GGA-PBEsol gives Al diffusion along the Σ13 (431)[-111] symmetric tilt grain boundary in fcc Cu (remark: the same calculation in r2SCAN missed its lab check; may depend on the cell's width) a barrier to aluminum migration by an interstitial or interstitialcy mechanism along [-111] of 1.56 eV and a barrier to aluminum migration by an interstitial or interstitialcy mechanism along [2-57] of 1.56 eV.
HSE predicts that Mg on Al's site next to Si on Al's site in alpha-Al2O3 (R-3c) (charge -1, spin 1/2, about C1 symmetry, nucleus: Mg with 6 O at 1.94 to 2.09 Å, part of the defect, 3.11 Å from the atom with the most spin) (remark: this charge is never the stable one; the isotropic part lacks core polarization) has a principal value of A(²⁵Mg) with the lowest magnitude of -0.14 MHz, a ²⁵Mg HFC principal component Aii (middle in magnitude) of -0.23 MHz and a largest-magnitude ²⁵Mg A-tensor eigenvalue of -0.45 MHz.
HSE06 on r2SCAN geometries predicts that a Zn atom (bonded to 4 O; 3.61 Å from the defect) at an O vacancy holding two H (charge +2; as one H on metal and a hydroxyl; the missing O was bonded to 1 Ga and 3 Zn; nearest metals Ga at 1.7 Å, Zn at 2.1 Å, Zn at 2.1 Å, Zn at 2.3 Å and Zn at 3.4 Å) in amorphous Ga-Zn oxide (Ga:Zn = 1:5) (remark: such values missed their lab check; a learned potential made the glass) has an electric quadrupole interaction constant C_Q(⁶⁷Zn) of 24.9 MHz.
HISS predicts that interstitial H near the interface of SiO2 on the polar faces of Al0.25Ga0.75N (3.6 Å into the amorphous SiO2 from interface 1, the metal face, (0001), of Al0.25Ga0.75N against SiO2, bonded to 1 O at charge +1, bonded to 1 Si at charge -1) (remark: one site in one model; shallow levels aren't counted; the defect moves or rebonds away from this site; its depth differs with its charge) has a stable charge state at the VBM of Al0.25Ga0.75N of 1 e and a stable charge q at the Al0.25Ga0.75N conduction-band edge Fermi level position of -1 e.
r²SCAN predicts that a Zn atom (bonded to 4 O; to 5 O without the defect; 2.10 Å from the defect) at an O vacancy (charge 0; the missing O was bonded to 1 In and 3 Zn; nearest metals In at 1.7 Å, Zn at 1.8 Å, Zn at 2.1 Å, Zn at 2.5 Å and In at 3.3 Å) in non-crystalline In-Zn oxide of metal composition In:Zn = 1:3 (remark: not checked against measurements; a learned potential made the glass; it may ionize in a larger cell; with the core hole its sign may differ) has an initial-state ΔBE(Zn 1s) vs. the Zn mean in the defect-free film of 0.18 eV and a Zn 1s binding energy shift in the initial-state approximation, relative to the same atom without the defect of 0.54 eV.
RPBE//rev-vdW-DF2 predicts that the reaction MoH2(EtCp)2* → MoH2(cyclo[C(CHCH3)CHCHCHCH])(EtCp)* + H* on Mo(110) precovered with 9.1 H per nm² (1.75 nm² cell) has a transition-state energy referenced to the vapor-phase reactant of -0.77 eV and a transition-state energy relative to that on the clean surface, both referenced to the gas phase of 0.92 eV.
r2SCAN+rVV10 predicts that the reaction NH3(g) + CH3* → NH2* + CH4(g) (exchange with a surface group; the molecule's H atom bonds to the surface group's C atom, and the rest of the molecule stays on the surface) at a surface Sc atom next to N on otherwise bare GaN(10-10) (a neighbouring N bears H, 1.32 nm² cell) has a net charge of the reacting Sc atom from Bader analysis of the transition state of 1.95 e, a net charge of the reacting C atom from Bader analysis of the transition state of -0.48 e, a net charge of the reacting N atom from Bader analysis of the transition state of -1.25 e and a net charge of the reacting H atom from Bader analysis of the transition state of 0.38 e.
harmonic transition-state theory on r2SCAN+rVV10//rev-vdW-DF2 predicts that Al(N(CH3)2)3* + CuI* → Al(N(CH3)2)3I* + Cu* on the Al/Cu-terminated (101) surface of θ-CuAl2 (remark: the same calculation in rev-vdW-DF2 missed its lab check on barriers; the path may rise further; only an estimate, as no saddle converged) has a log10 of the forward rate constant in site⁻¹ s⁻¹ at 200 °C and unit coverages of -3.9, a log10 of the forward rate constant in site⁻¹ s⁻¹ at 300 °C and unit coverages of -1.2, a log10 of the forward rate constant in site⁻¹ s⁻¹ at 400 °C and unit coverages of 0.6 and a log10 of the reverse reaction rate per site in s⁻¹ at unit coverages and 300 °C of 4.3.
DD-r2SCAN + one-dimensional multiphonon theory with HSE06 coupling predicts that a Pd_Ti center in rutile (O2Ti) (net spin 1 μB at charge -1 and 2 μB at charge -2) (remark: depends on the cell's size; from an extrapolated curve; other routes probably dominate; such values missed their lab check badly, and real capture can be far faster) has an electron trapping cross-section at 300 K, direct multiphonon mechanism, trap charge -1 before capture of 4e-18 cm².
GGA-PBEsol gives polar o-ZrO2 co-doped on the cation sublattice with La (6.25%) and Mo (3.12%) (stress-free, one quasi-random Zr29La2MoO64 cell, lowest unconstrained path found for polarization reversal in 32 formula units) (remark: not checked against measurements) a polarization reversal barrier of 12.4 meV per formula unit.
r2SCAN+rVV10 predicts that a hexagonal wurtzite Al0.67Sc0.33N(0001) slab between the Ti-terminated (111) surfaces of two TiN electrodes shorted together (8 cation planes thick, ordered alloy with zigzag chains of the rarer cation, rock-salt TiN strained to fit the film, abrupt single-domain model, with Pt in place of the metal of the electrode's first plane at its top interface, polarized away from the top interface) (remark: not checked against measurements) has an avg. out-of-plane polar cation–anion offset (bulk) of 0.50 Å.
r²SCAN gives an O atom (bonded to 3 In and 1 Ga; 2.76 Å from the defect) at an O vacancy (charge 0; the missing O was bonded to 1 In and 2 Ga; nearest metals Ga at 1.7 Å, Ga at 2.0 Å, In at 2.4 Å, In at 2.9 Å and Ga at 3.7 Å) in non-crystalline In-Ga oxide of metal composition In:Ga = 2:1 (remark: such values missed their lab check; a learned potential made the glass; it may ionize in a larger cell) a ¹⁷O QCC (C_Q) of -2.67 MHz and an EFG asymmetry parameter η of 0.59.
HSE predicts that As on Si's site next to Mg on Si's site in 4H-SiC (P63mc) (4H polytype, charge +1, spin 1, on the hexagonal site of Si and the quasi-cubic site of Si, about Cs symmetry, nucleus: Si with 4 C at 1.85 to 1.89 Å, 3.77 Å from the atom with the most spin, mean of 2 alike) (remark: the isotropic part lacks core polarization) has a smallest-magnitude principal value of the ²⁹Si hyperfine tensor of 11.7 MHz, an intermediate-magnitude principal value of the ²⁹Si hyperfine tensor of 14.6 MHz and a ²⁹Si A-tensor eigenvalue of greatest magnitude of 15.1 MHz.
PBEsol ΔSCF on r2SCAN geometries predicts that a Ru_In center in zinc-blende InP (charge +1, atom: In with 4 P at 2.55 to 2.63 Å, 4.1 Å from the defect) (remark: such values missed their lab check, which had only other elements; one k-point can split like atoms by about 0.3 eV) has a ΔEB(In 3d) relative to the perfect crystal of 0.14 eV.
CCSD(T)//ωB97X-D3(BJ) gives the gas-phase abstraction Si(CH3)3(N(CH3)2) + F → Si(CH2)(CH3)2(N(CH3)2) + HF a heat of reaction ΔH at 298 K of -145.1 kJ mol⁻¹.
PBE0-D3(BJ) on r2SCAN+rVV10 geometries predicts that the reaction Sr-O + H2 → Sr-H + H-O of one molecule with one Sr-O bond in amorphous SrTiO3 (at one 2.36 Å bond picked as typical, with the attacked Sr bonded to 8 O, and the leaving O to 1 Ti and 3 Sr at angles of 102°, 110° and 118° to the bond) (remark: a learned potential made the glass; reducing the cations instead may be far more favourable; the attacked bond doesn't fully break) has a calculated zone-centre energy gap of the cell at the reaction's saddle point of 4.07 eV and a calculated Γ-point band gap of the product supercell of 4.25 eV.
LAK on r2SCAN geometries gives an O atom (bonded to 2 Ga and 1 Zn at 1.89 to 1.97 Å) in non-crystalline Ga-Zn oxide of metal composition Ga:Zn = 1:2 (defect-free, quenched sample 5) (remark: such values missed their lab check; a learned potential made the glass) a ¹⁷O QCC (C_Q) of 3.87 MHz.
HSE06 ΔSCF on r2SCAN+rVV10 geometries gives a Cl atom (in C3H7Cl2Si; bonded to Si, and to Cu of the surface) of reacted Si(nPr)Cl3 (split into C3H7Cl2Si (on Cu and O) and Cl (on Cu)) on clean (111)-oriented Cu2O surface (coverage 0.81 per nm²) (remark: its lab check passed, but had no case like this; another termination may be more stable; the surface is metastable, as it has a lower form; includes a rearrangement of the slab; other products may be lower) a Cl 2p3/2 core-level binding energy (CLBE, from the surface's pre-adsorption vacuum level, aligned to one measured peak) of 205.64 eV.
HSE predicts that a P_Al center in ordered In0.25Al0.75As (P-43m) (an ordered alloy, with the pure elements as reservoirs) (remark: not checked against measurements) has an E_form (EF at midgap) of 3.22 eV, a lowest-formation-energy charge state at midgap of 1 e, a formation energy in the +2 charge state with the Fermi level at the valence band maximum of 1.32 eV, a formation energy in the +1 charge state with the Fermi level at the valence band maximum of 2.14 eV, a formation energy in the 0 charge state with the Fermi level at the valence band maximum of 3.30 eV and a formation energy in the -1 charge state with the Fermi level at the valence band maximum of 4.99 eV.
LDA on r2SCAN+rVV10 geometries predicts that a substrate-free Hf0.5Zr0.5O2 film 6 cation layers thick, cut parallel to the (001) plane of the monoclinic P21/c crystal (Hf and Zr in alternate planes, 2×1 cell, bare, doped with 2 Gd for Hf and 1 O vacancy per 53 Å² cell, dopants in the outermost cation layer at the face with the lower vacuum level before doping) (remark: not checked against measurements) has a ΔE_sol (host + bixbyite Gd2O3 → doped host + monoclinic HfO2) of -0.509 eV per Gd and a dopant-induced change in the vacuum energy difference across the slab (surface with higher E_vac before doping minus the opposite surface) of 0.72 eV.
PBE0-D3(BJ)//ωB97X-D3(BJ) gives the reactant complex of the gas-phase abstraction Ir(acac)(cod) + CH3 → Ir(CH3C(O)CHC(CH2)O)(cod) + CH4 (doublet; acac: acetylacetonate, cod: 1,5-cyclooctadiene) (remark: not checked against measurements) a H_rel (298 K, separated reactants as zero) of -72.2 kJ mol⁻¹.
r²SCAN gives a Ga atom (bonded to 4 O; 3.74 Å from the defect) at an O vacancy holding one H (charge -1; as H on metal; the missing O was bonded to 1 In and 2 Zn; nearest metals Zn at 1.6 Å, Zn at 1.8 Å, In at 1.8 Å, Zn at 2.8 Å and In at 2.9 Å) in a-In–Ga–Zn–O with cation ratio In:Ga:Zn = 1:1:4 (remark: not checked against measurements; a learned potential made the glass; metals trap two of the electrons, and in HSE06 such forms are almost never as stable as charge +1; without the cell's charged background, about 0.2 eV higher per unit of positive charge; with the core hole its sign may differ) an initial-state ΔBE(Ga 1s) vs. the Ga mean in the defect-free film of 0.14 eV and a Ga 1s binding energy shift in the initial-state approximation, relative to the same atom without the defect of 0.09 eV.
r2SCAN on HSE06 geometries gives interstitial Ti in zinc-blende GaAs (F-43m) (charge +2, spin 1, about C3v symmetry, nucleus: As with 4 Ga at 2.49 to 2.56 Å and 1 Ti at 2.80 Å, 2.8 Å from the atom with the most spin, mean of 3 alike) (remark: the isotropic part lacks core polarization; in a test radical the isotropic part was over 25% off the all-electron value) an A_iso(⁷⁵As) of -3.08 MHz and an axial component T of the As-75 hyperfine tensor (A∥ = a_iso + 2T) of 4.16 MHz.
PBEsol on r2SCAN geometries predicts that a Mo_V center in NV (P-6m2) (rich limits set by the pure elements or spontaneous vacancies, ignoring other compounds) (remark: not checked against measurements) has a solution energy of Mo under V-rich conditions, relative to bulk Mo of 1.19 eV and a solution energy of Mo under N-rich conditions, relative to bulk Mo of -1.57 eV.
r²SCAN gives cleavage along the (11-20) plane of CMo (P-6m2) (WC-type structure, cut between atomic planes 1.46 Å apart, with Mo and C outermost on both sides) a traction at a rigid opening displacement of 0.15 Å of 33.5 GPa, a traction at a rigid opening displacement of 0.3 Å of 52.1 GPa, a traction at a rigid opening displacement of 0.45 Å of 60.0 GPa, a traction at a rigid opening displacement of 0.54 Å of 61.0 GPa, a traction at a rigid opening displacement of 0.6 Å of 60.5 GPa and a traction at a rigid opening displacement of 0.8 Å of 54.7 GPa.
LAK on r2SCAN geometries predicts that a Ga atom (bonded to 4 O; 3.68 Å from the defect) at an O vacancy (charge 0; the missing O was bonded to 3 Ga; nearest metals Ga at 1.5 Å, Ga at 1.7 Å, Ga at 2.4 Å, Ga at 3.1 Å and Ga at 3.4 Å) in non-crystalline Ga-Zn oxide of metal composition Ga:Zn = 5:1 (remark: such values missed their lab check; a learned potential made the glass) has a ⁷¹Ga C_Q of -20.1 MHz.
ωB97M-V//ωB97X-D3(BJ) gives the reactant complex of the gas-phase reaction Hf(CH3)2Cp2 + HOSiH2OSiH2OH → Hf(OSiH2OSiH2OH)(CH3)Cp2 + CH4 (singlet; path: direct proton transfer from the second OH; second reactant: a molecular model of a pair of neighbouring silanols; surface modeled: silica) (remark: not checked against measurements) a H_rel (298 K, separated reactants as zero) of -28.7 kJ mol⁻¹.
r²SCAN gives In_Zn–Li_Zn in zinc-blende SeZn (F-43m) (charge 0, Cs symmetry) a Li–Se separation averaged over 4 neighbours of the defect's lithium atom (64-site supercell, single-k-point sampling) of 2.465 Å and a total magnetic moment (spin contribution) of 0 Bohr magnetons.
HSE gives Au_ad on free-standing 1L 2H-WSe2 at ε_biax = −2% (remark: a charge is only barely stable; such values missed their lab check) a (1+/0) defect level above the top of the valence band of 0.10 eV, a (1+/0) defect level below the bottom of the conduction band of 2.05 eV and a CTL (+1/0) w.r.t. vacuum of -5.30 eV.
r2SCAN with semicore states gives an In atom (bonded to 5 O at 2.04 to 2.19 Å) in amorphous In-Ga oxide (In:Ga = 3:1) (defect-free, quenched sample 5) (remark: such values missed their lab check, which had only other elements; a learned potential made the glass; the sign means little, as η is near 1) a ¹¹⁵In nuclear quadrupole coupling constant (C_Q) of 204 MHz.
ωB97M-V//r2SCAN+rVV10 predicts that the reaction Hf(NH2)4* → Hf vacancy + Hf(NH2)4(g) at a top Hf atom (originally bonded to 6 F) on HfF4(100) (1.52 nm² cell) (remark: not checked against measurements) has a desorption energy of the etching product of 4.93 eV.
r2SCAN with semicore states predicts that an O atom (bonded to 1 In, 1 Ga and 2 Zn at 1.85 to 2.31 Å) in a-In–Ga–Zn–O with cation ratio In:Ga:Zn = 1:1:2 (defect-free, quenched sample 8) (remark: such values missed their lab check; a learned potential made the glass) has a ¹⁷O QCC (C_Q) of -3.42 MHz.